Computed values

At the r2SCAN level, YAsSe (space group Pnma) shows a second-order elastic constant C11 of 139 GPa, a second-order elastic constant C12 of 40.3 GPa, a second-order elastic constant C13 of 41.9 GPa, a second-order elastic constant C22 of 159 GPa, a second-order elastic constant C23 of 51.5 GPa and a second-order elastic constant C33 of 146 GPa.